With ωB97M-V//ωB97X-D3(BJ), we obtain for the dissociative attachment process e + BHBr2 → Br + BHBr⁻ in the gas phase (remark: not checked against measurements) a reaction threshold energy from thermochemistry at 0 K of 3.45 eV.
With RPBE//rev-vdW-DF2, we obtain for cyclo[C(C)CHCHCHCH]* → cyclo[C(C)CCHCHCH]* + H* on Rh(211) an E_a from the adsorbed reactant of 0.85 eV.
With optB88-vdW//r2SCAN+rVV10, we obtain for a full inhibitor layer of hexanethiol (bound by HexSH + OH* → C6H13S* + H2O) on amorphous Al2O3 with 7.2×10¹⁴ OH/cm² (A = 1.11 nm², θ = 4.5 molecules nm⁻²) (remark: r2SCAN+rVV10 missed its lab check on layers' densities and losses; one patch of a glass that a learned potential made; the slab has a lower form) a total reaction energy of the layer divided by its number of molecules of -0.25 eV and a re-adsorption reaction energy of the least strongly bound molecule of -0.37 eV.
Calculations on the reaction Si-H* + GaMe3 → Si-GaMe2* + CH4 (ligand exchange on a hydrogen-ended surface) on silicon (111) surface with one Si–H bond per top-layer atom (A_cell = 1.15 nm²) with r2SCAN+rVV10 yield a change in the slab's outward dipole per supercell on going from the initial surface to the saddle point of 0.20 e Å, a Hirshfeld (stockholder) charge of the reacting Si atom in the transition structure of 0.01 e, a Hirshfeld (stockholder) charge of the reacting H atom in the transition structure of -0.01 e, a Hirshfeld (stockholder) charge of the reacting Ga atom in the transition structure of 0.35 e, a Hirshfeld (stockholder) charge of the reacting C atom in the transition structure of -0.18 e and an outward dipole moment change Δμ per cell after the reaction step, relative to the surface before it, excluding any gas-phase product of 0.16 e Å.
Calculations on the reaction [C4H12NSi]* + Mo(NMe2)4 → NMe2* + [C4H12NSi]Mo(NMe2)3* (Mo(NMe2)4 = tetrakis(dimethylamido)molybdenum) at a full inhibitor layer of bis(dimethylamino)dimethylsilane (bound by SiMe2(NMe2)2 → SiC4H12N* + C2H6N*; 1.3 per nm²) on bare W(110) slab (1.48 nm² supercell, gas pressure 10 Pa) with transition-state theory on r2SCAN+rVV10 (remark: not checked against measurements; from a constrained structure, not a true saddle; with estimated vibrations) yield a log10 of the attempt frequency for reaction from the adsorbed state in s⁻¹ at 250 °C of 8.6 and a log10 of the forward rate constant from the adsorbed state (s⁻¹) at 250 °C of -27.1.
With rev-vdW-DF2, we obtain for the band of the wag of CH2 bonded to C and N (mixed with the umbrella of CH3 bonded to C; 3 modes per cell) at the reacting site after the step O-H* + Hf(NEtMe)4 → O-Hf(NEtMe)3* + HNEtMe on α-cristobalite SiO2(101) slab bearing 4.9 single silanols (≡Si-OH) per square nanometer of surface (1.6 nm² per periodic cell) (remark: such values missed their lab check in r2SCAN+rVV10; the product may have lower forms) a harmonic vibrational frequency (intensity-weighted average) of 1335 cm-1.
With r2SCAN, we obtain for the CsCl-type NiAl(110) / C11b MoSi2(110) junction (bottom-to-top order, 8:5 surface-cell match, maximum strain 1.7%, 24° twist between close-packed rows of successive crystals) (remark: an idealized interface) a net Bader charge on the lower NiAl per unit interface area of 1.3 e/nm² and a Bader net charge per unit area, upper MoSi2 of -1.3 e/nm².
With r2SCAN + a Boltzmann size-effect model, we obtain for ordered Mg0.5Cd0.5Ag (Fm-3m) (orientation-averaged, single crystal, diffuse surface scattering (p = 0)) (remark: not checked against measurements; its bulk resistivity comes from a calculation that missed its lab check) a thin-film resistivity at 295 K and 5 nm thickness of 12.7 uOhm cm, a thin-film resistivity at 295 K and 10 nm thickness of 8.81 uOhm cm, a thin-film resistivity at 295 K and 20 nm thickness of 6.64 uOhm cm and a thin-film resistivity at 295 K and 50 nm thickness of 5.24 uOhm cm.